Calculated properties

- Cd4SeTe3 in Cm, -2.4% biaxial strain in the (100) plane: r2SCAN longest center-to-vertex distance in the Te coordination polyhedron 2.836 Å, lattice strain Δd/d0 of the (100) planes 1.950 %